substitutional Cl on the Si site at the Si-terminated CoSi<sub>2</sub>(111)/Ta-terminated WC-type TaN(0001) coincidence interface, area per solute 0.86 nm², supercell with 7:12 surface cells, rotation angle 10.9°, in-plane strains in TaN of -2.2% and -2.2%
functional: r2SCAN
remark: not checked against measurements; an idealized interface, with no sites tried inside the TaN; the conductor would break within itself first
fracture-surface segregation energy of a substitutional solute relative to bulk CoSi<sub>2</sub>, solute on the CoSi<sub>2</sub> side (negative if bound): -3.52 eV